First-principles data

crystal	symmetry	system	method	remark	result
hydroxylated α-cristobalite SiO<sub>2</sub>(101) (single silanols, 4.9 OH/nm²)	-	band of the O-H stretch of hydrogen-bonded OH bonded to Si (the highest in wavenumber of 3 such; one mode per cell) at the reacting site after the step O-H* + Si(nPr)(OMe)3 → O-Si(nPr)(OMe)2* + MeOH, cell covering 1.6 square nanometres	rev-vdW-DF2	such values missed their lab check in r2SCAN+rVV10; the product may have lower forms	ν̃_harm 3460 cm-1
β-Si<sub>3</sub>N<sub>4</sub>(0001) with 6.0 NH<sub>2</sub>/nm² and 6.0 NH/nm²	-	band of the twist of NH2 bonded to Hf and Si (mixed with the wag of NH2 bonded to Hf and Si; 2 modes per cell) at the reacting site before the step N-HfCl3* + NH3 → N-HfCl2(NH2)* + HCl (earlier: HfCl4 binds at N-H and loses Cl as HCl), cell covering 1.5 square nanometres	r2SCAN+rVV10	such values missed their lab check in r2SCAN+rVV10	intensity-weighted band center in the harmonic approximation 973 cm-1; ω<sub>harm</sub> (D in place of H) 743 cm-1
Si(100)-(2×1), with one H on each dimer atom	-	band of the bend of SiH bonded to three Si (6 modes per cell) at the reacting site before the step Si-H* + Si(nPr)Cl3 → Si-Si(nPr)Cl2* + HCl, 1.2 nm² cell	DFT (PBEsol)	-	intensity-weighted band center in the harmonic approximation 581 cm-1
α-Al2O3	R-3c	C on Al's site next to Zn on Al's site, charge +2, C1 symmetry, local vibrational mode: the 3rd highest of 3, mostly of atoms other than the defect's C	PBEsol at r2SCAN's lattice	its lab check passed, but had no case like this	ν<sub>harm</sub> 1038 cm-1
dimerized Ge(100) slab (2×1 reconstruction, one terminal H per dimer atom)	-	gain peak (mostly the antisymmetric deformation of CH3 bonded to C) in the infrared difference spectrum (after less before, reacting groups only, field normal to the surface, 20 cm-1 line width) of the step Ge-H* + Hf(NEtMe)4 → Ge-Hf(NEtMe)3* + HNEtMe, cell covering 1.3 square nanometres	r2SCAN+rVV10	the product may have lower forms	ν̃_harm 1475 cm-1
gaseous RhCl2Br⁺	-	quartet, cation of: bromodichlororhodium	ωB97X-D3(BJ)	a ground state's spin is unsure	harmonic vibrational frequency of mode 1 of 6 (ascending order) 92 cm-1; harmonic vibrational frequency of mode 2 of 6 (ascending order) 94 cm-1; harmonic vibrational frequency of mode 3 of 6 (ascending order) 116 cm-1; harmonic vibrational frequency of mode 4 of 6 (ascending order) 330 cm-1; harmonic vibrational frequency of mode 5 of 6 (ascending order) 432 cm-1; harmonic vibrational frequency of mode 6 of 6 (ascending order) 499 cm-1
4H-SiC	P63mc	interstitial N next to interstitial N, 4H polytype, charge 0, C1 symmetry, local vibrational mode: the highest of 5 found about its light atoms, shared by the defect's N and N	PBEsol at r2SCAN's lattice	-	ν<sub>harm</sub> 1312 cm-1
hydroxylated monoclinic HfO2(001), with 7.6 bridging OH per nm²	-	band of the bend of OH bonded to two Hf (the 3rd highest in wavenumber of 3 such; 2 modes per cell) at the reacting site before the step O-H* + SiMe3(NMe2) → O-SiMe3* + HNMe2, 1.1 nm² cell	rev-vdW-DF2	such values missed their lab check in r2SCAN+rVV10; less sure, as it couples to atoms that were held	intensity-weighted band center in the harmonic approximation 638 cm-1